First-principles data

| formula | symmetry | system | theory | remark | result |
|---|---|---|---|---|---|
| 2H-WTe2 | - | atomically thin sheet, 2-layer slab | DFT-LDA | - | conduction band minimum below the vacuum level 3.89 eV |
| A-Gd2O3 | - | Va_{O}⁰ center (6-fold site), 30-atom supercell | DFT (r2SCAN) | - | net spin magnetization integrated over the cell 84 μB; maximum site-projected spin moment 6.822 μB |
| TiSe | P63/mmc | - | DFT (PBEsol) | - | DOS near E_F (about ±0.2 eV) 0.558 states/eV per atom |
| CsCl-type RuAl | - | (110) slab, 12.6 Å thin film | revPBE | - | DOS near E_F (about ±0.2 eV) 0.935 states/eV per atom |
| tetragonal BaClBr | No. 129 | (100) slab, 4.9 Å thin film | DFT (PBE) | - | ionisation energy 7.38 eV |
| C14 ZrMn2 | No. 194 | - | WC | - | DOS near E_F (about ±0.4 eV) 1.237 states/eV per atom; spin polarisation near the Fermi level 15.31 %; maximum site-projected spin moment 0.972 μB |
| GeSb2Se2Te2 | R3m | sheet, 2 layers | PW91 | doubtful | conduction band minimum below the vacuum level 5.62 eV |
| orthorhombic PdPb4 | No. 68 | - | SevenNet-0 (machine-learned potential) | - | enthalpy of formation -0.15 eV atom⁻¹ |
| In2Ga2S3Se | P3m1 | neutral In vacancy (next to 1 Ga and 3 S), 32-atom cell | PBE+D3(BJ) | doubtful | net spin magnetization integrated over the cell 0.332 μB; maximum site-projected spin moment 0.065 μB |
| rhombohedral ordered AlIn0.5Ga0.5O3 | No. 146 | - | DFT-LDA | - | enthalpy of formation -2.70 eV atom⁻¹ |
| reidite (ZrSiO4) | I41/a | (001) surface, 10.5 Å film | DFT (PBEsol) | - | conduction band minimum below the vacuum level 3.32 eV |
| tetragonal WSi2 | I4/mmm | Re substituting for W, 1 in 9 | DFT (PBEsol) | - | substitution energy E_sub 0.24 eV |